First-principles data

formula; symmetry; case; functional; remark; result
chalcopyrite cadmium germanium diarsenide(110) slab; -; film 4.3 angstroms in thickness; r²SCAN; -; "mean distance to the closest neighbouring atom 2.414 Å; distance between the top and bottom atomic planes of the slab 3.244 Å; separation of the closest pair of atoms 2.345 Å"
YAlN2(11-20) slab; R3m, no. 160; film 6.8 angstroms in thickness; PBE; -; "mean distance to the closest neighbouring atom 1.957 Å; distance between the top and bottom atomic planes of the slab 5.548 Å; separation of the closest pair of atoms 1.845 Å"
ZrTiSi2; Pmc21; (010) surface, 5.1 Å film; PBEsol; -; "mean distance to the closest neighbouring atom 2.508 Å; distance between the top and bottom atomic planes of the slab 4.207 Å; separation of the closest pair of atoms 2.391 Å"
lead metastannate(110) slab; Cmcm, no. 63; film 9.3 angstroms in thickness; r²SCAN; -; "mean distance to the closest neighbouring atom 2.090 Å; distance between the top and bottom atomic planes of the slab 8.083 Å; separation of the closest pair of atoms 1.958 Å"
orthorhombic TiNiSi; Pnma; (001) surface, 3.5 Å film; PBEsol; -; "mean distance to the closest neighbouring atom 2.317 Å; distance between the top and bottom atomic planes of the slab 2.115 Å; separation of the closest pair of atoms 2.201 Å"
rhombohedral elemental bismuth(11-20) slab; R-3m, no. 166; film 11.5 angstroms in thickness; PBE; -; "mean distance to the closest neighbouring atom 3.007 Å; distance between the top and bottom atomic planes of the slab 8.799 Å; separation of the closest pair of atoms 2.933 Å"
Sb; -; (11-20) film, about 9 Å thick, with Bi for the outermost Sb; PBE; -; "mean distance to the closest neighbouring atom 2.968 Å; out-of-plane distance between the outermost atoms 6.510 Å; shortest interatomic distance between a substituted site and the remainder of the film 2.987 Å"
CoPtCu(11-20) slab; P3m1, no. 156; film 4.0 angstroms in thickness; PBEsol; -; "mean distance to the closest neighbouring atom 2.416 Å; distance between the top and bottom atomic planes of the slab 2.706 Å; separation of the closest pair of atoms 2.162 Å"
ordered NiGe0.5Si0.5(100) slab; Pmn2_1, no. 31; film 5.0 angstroms in thickness; PBEsol; -; "mean distance to the closest neighbouring atom 2.266 Å; distance between the top and bottom atomic planes of the slab 3.332 Å; separation of the closest pair of atoms 2.228 Å"
chromium disilicide(110) slab; I4/mmm, no. 139; film 13.1 angstroms in thickness; PBE; doubtful; "mean distance to the closest neighbouring atom 2.446 Å; distance between the top and bottom atomic planes of the slab 10.96 Å; separation of the closest pair of atoms 2.401 Å"
LaMnSi2(001) slab; Cmcm, no. 63; film 4.0 angstroms in thickness; PBE; -; "mean distance to the closest neighbouring atom 2.568 Å; distance between the top and bottom atomic planes of the slab 2.142 Å; separation of the closest pair of atoms 2.395 Å"
HfMoSi(010) slab; Pnma, no. 62; film 5.2 angstroms in thickness; PBEsol; -; "mean distance to the closest neighbouring atom 2.569 Å; distance between the top and bottom atomic planes of the slab 3.776 Å; separation of the closest pair of atoms 2.481 Å"
chalcopyrite ZnGeP2; I-42d; (110) surface, 5.8 Å film; PBE; -; "mean distance to the closest neighbouring atom 2.321 Å; distance between the top and bottom atomic planes of the slab 4.496 Å; separation of the closest pair of atoms 2.246 Å"
CuGaPCl(11-20) slab; R3m, no. 160; film 5.8 angstroms in thickness; PBE; -; "mean distance to the closest neighbouring atom 2.263 Å; distance between the top and bottom atomic planes of the slab 4.480 Å; separation of the closest pair of atoms 2.200 Å"
TaWMo; -; (010) film, about 14 Å thick (on the ordered crystal's own axes), with Ru for the outermost Mo; PBE; -; "mean distance to the closest neighbouring atom 2.681 Å; out-of-plane distance between the outermost atoms 11.10 Å; shortest interatomic distance between a substituted site and the remainder of the film 2.626 Å"
rock-salt cadmium monosulfide(001) slab; -; film 8.1 angstroms in thickness; LDA; -; "mean distance to the closest neighbouring atom 2.625 Å; distance between the top and bottom atomic planes of the slab 5.401 Å; separation of the closest pair of atoms 2.581 Å"